First-principles data

[TPSS] ordered PdAl₀.₅In₁.₅ (Pn3̄m) (remark: doubtful: it includes the strain energy of another functional's geometry): energy of mixing from PdAl2 and PdIn2 in the Fm-3m structure = 52.24 meV/atom